DFT results

formula & space group & case & functional & calculated E$_{gap}$ [eV] & lab value \\
\hline
In$_2$Sc$_3$YN$_6$ & P2/m & - & rVV10 & 0.84 & - \\
NiCo$_2$YB & P4/mmm & - & HISS & 0.00 & - \\
SrLi2GeS2Se2 & C2 & - & HSE06 & 2.61 & - \\
AlB$_6$N$_4$P$_3$ & R3m & (0001) plane strained biaxially by +3% & vdW-DF-cx & 0.20 & - \\
Ti4RhPd & P4/mmm & -1% biaxial strain in the (001) plane & SCAN & 0.00 & - \\
BeCd2Te3 & P3m1 & - & LDA & 0.82 & - \\
Ta$_2$BaO$_6$ & P$\bar{3}$1m & (11$\bar{2}$0) plane strained biaxially by +1.5% & HISS & 6.73 & unstrained Ta2BaO6 (orthorhombic): band gap = 4.1 eV \\
Ge$_2$Si & Imm2 & - & TASK & 1.09 & - \\
MgSnPAs & R3m & - & HSE06 & 0.44 & - \\
CaSbO2Cl & P21/m & -1% biaxial strain in the (001) plane & GW (G0W0 from HSE06) & 5.41 & - \\
AlGaInN$_3$ & Cm & (010) plane strained biaxially by +0.8% & HSE06 & 2.31 & - \\
Ag$_2$Pd & P$\bar{3}$m1 & - & HSE06 & 0.00 & - \\